Computed values

Fe2PtNi2 (Cm), -1.5% biaxial strain in the (001) plane by MACE-MPA-0 (machine-learned potential) => ΔE vs. the undeformed cell 3.762 meV/atom, average in-plane stress (σ$_{xx}$ + σ$_{yy}$)/2 (tensile > 0) -3.365 GPa